Computed values

transition-state theory on ωB97M-V//r²SCAN+rVV10 run on OH-terminated amorphous SiO2 (4.1 OH nm⁻²), (2,4-dimethylpentadienyl)(ethylcyclopentadienyl)ruthenium adsorbed on a full inhibitor layer of butylphosphonic acid (bound by BuPO3H2 + OH* → PC4H10O3* + H2O; 3.4 per nm²), 1.45 nm² cell, gas at 10 Pa (remark: not checked against measurements; one patch of a glass that a learned potential made; the slab has a lower form; with estimated vibrations) finished: log10 of the equilibrium fractional coverage by the intact molecule, ignoring reactions (250 °C) = -7.5
transition-state theory on r²SCAN+rVV10 run on OH-terminated amorphous HfO2 (6.7 OH nm⁻²), HfCl4 adsorbed on a full inhibitor layer of ethanethiol (bound by EtSH + OH* → C2H5S* + H2O; 3.3 per nm²), less one molecule per cell,, 1.19 nm² cell, gas at 10 Pa (remark: not checked against measurements; one patch of a glass that a learned potential made; with estimated vibrations) finished: log10 of the equilibrium fractional coverage by the intact molecule, ignoring reactions (250 °C) = 0.0
transition-state theory on optB88-vdW//r²SCAN+rVV10 run on OH-terminated amorphous Al2O3 (7.2 OH nm⁻²), MoO2Cl2 adsorbed on a full inhibitor layer of hexamethyldisilazane (bound by SiMe3(NHSiMe3) + H* → SiC3H9* + SiC3H11N; 2.7 per nm²), 1.11 nm² cell, gas at 10 Pa (remark: not checked against measurements; one patch of a glass that a learned potential made; the slab has a lower form; with estimated vibrations) finished: log10 of the equilibrium fractional coverage by the intact molecule, ignoring reactions (400 °C) = -9.4
transition-state theory on rev-vdW-DF2//r²SCAN+rVV10 run on TiN(100) (clean surface), (benzene)(1,3-cyclohexadiene)ruthenium adsorbed on a full inhibitor layer of acetylacetone (enol) (bound by Hacac → C5H7O2* + ½ H2; 3.4 per nm²), less one molecule per cell,, 1.78 nm² cell, gas at 10 Pa (remark: not checked against measurements; its electronic state is in doubt; with estimated vibrations) finished: log10 of the equilibrium fractional coverage by the intact molecule, ignoring reactions (250 °C) = -9.9
transition-state theory on rev-vdW-DF2//r²SCAN+rVV10 run on native-oxide model for ruthenium consisting of a disordered RuO2 layer on Ru(0001) with 3.8 OH per square nanometre, MoCl5 adsorbed, 1.57 nm² cell, gas at 10 Pa (remark: not checked against measurements; includes a change of the surface's moments; includes a rearrangement of the surface; its electronic state is in doubt; one patch of a glass that a learned potential made) finished: log10 of the equilibrium fractional coverage by the intact molecule, ignoring reactions (250 °C) = 0.0
transition-state theory on rev-vdW-DF2//r²SCAN+rVV10 run on a-Si3N4 with an areal density of 4.3 per nm² for NH2 and 4.3 per nm² for NH, HfCl4 adsorbed on a full inhibitor layer of acetic acid (bound by AcOH + NH2* → C2H3O2* + NH3; 4.3 per nm²), less one molecule per cell,, 1.16 nm² cell, gas at 10 Pa (remark: not checked against measurements; one patch of a glass that a learned potential made; the slab has a lower form; with estimated vibrations) finished: log10 of the equilibrium fractional coverage by the intact molecule, ignoring reactions (250 °C) = 0.0
transition-state theory on optB88-vdW//r²SCAN+rVV10 run on clean Co(0001), MoCl5 adsorbed on a full inhibitor layer of bis(dimethylamino)dimethylsilane (bound by SiMe2(NMe2)2 → SiC6H17N2* + ½ H2; 0.7 per nm²), 1.47 nm² cell, gas at 10 Pa (remark: not checked against measurements; its electronic state is in doubt; the inhibitors move aside, over an unknown barrier; with estimated vibrations) finished: log10 of the equilibrium fractional coverage by the intact molecule, ignoring reactions (400 °C) = 0.0
transition-state theory on HSE06-D3(BJ)//r²SCAN+rVV10 run on hydroxylated m-ZrO2(-111) surface (4.5 bridging OH/nm²), tetrakis(dimethylamido)zirconium adsorbed on a full inhibitor layer of (dimethylamino)trimethylsilane (bound by SiMe3(NMe2) + H* → SiC3H9* + C2H7N; 3.0 per nm²), 1.33 nm² cell, gas at 10 Pa (remark: not checked against measurements; with estimated vibrations) finished: log10 of the equilibrium fractional coverage by the intact molecule, ignoring reactions (250 °C) = -8.2
transition-state theory on optB88-vdW//r²SCAN+rVV10 run on clean Mo(110), MoO2Cl2 adsorbed on a full inhibitor layer of chlorotrimethylsilane (bound by SiMe3Cl → SiC3H9* + Cl*; 2.0 per nm²), less one molecule per cell,, 1.54 nm² cell, gas at 10 Pa (remark: not checked against measurements; with estimated vibrations) finished: log10 of the equilibrium fractional coverage by the intact molecule, ignoring reactions (400 °C) = 0.0
transition-state theory on r²SCAN+rVV10 run on bare W(110), SiH2I2 adsorbed, 1.13 nm² cell, gas at 10 Pa (remark: a lower, reacted state exists) finished: log10 of the equilibrium fractional coverage by the intact molecule, ignoring reactions (250 °C) = 0.0
transition-state theory on optB88-vdW//r²SCAN+rVV10 run on clean Cu(111), ethanol adsorbed, 0.88 nm² cell, gas at 10 Pa (remark: not checked against measurements) finished: log10 of the equilibrium fractional coverage by the intact molecule, ignoring reactions (250 °C) = -7.1
transition-state theory on HSE06-D3(BJ)//r²SCAN+rVV10 run on OH-terminated a-Ta2O5 (4.7 groups/nm²) following O–H* + Ru(tmm)(CO)3(g) → O–Ru(CO)3(tmm·H)*, H2 adsorbed, 1.27 nm² cell, gas at 10 Pa (remark: not checked against measurements; one patch of a glass that a learned potential made; the slab has a lower form) finished: log10 of the equilibrium fractional coverage by the intact molecule, ignoring reactions (250 °C) = -5.1